Task: estimate the rev-vdW-DF2 result for the band of the symmetric N-C stretch of CH3 bonded to N (3 modes per cell) at the reacting site before the step O-Mo(NMe2)3* → O-MoH(NMe2)2* + MeN=CH2 (earlier: Mo(NMe2)4 binds at O-H and loses NMe2 as HNMe2) on α-cristobalite SiO2(101) with 4.9 single silanols per nm² (1.6 nm² cell) (remark: not checked against measurements).
Answer: surface-normal component of the infrared intensity per cell 42 km/mol